Computed values

Within rVV10, a neutral Se_W center (site 2 of 2) in W2CrS4Se2 [No. 156] (36-site supercell, all Δμ = 0 relative to the elemental phases) (remark: doubtful) is found to have an E_f of 5.84 eV.